CrNi4 in I4/m; MEAM (force field); mean atomic volume: 11.1 Å^3/atom
Pt10CuAg in Cm; EAM (force field); mean atomic volume: 14.9 Å^3/atom